DFT results

At the r²SCAN level, Rh₁₀Mg₂H₃ [P3̄m1, trigonal] (element: H) shows a binding energy averaged over all H atoms in the crystal of 0.17 eV/atom, a volume expansion on H insertion, relative to the empty host of 4.8 %, an energy above competing phases after complete H removal of 12 meV per atom, a magnitude of the volume change on inserting all its H of 4.8 % and an average binding energy per H atom of 0.17 eV.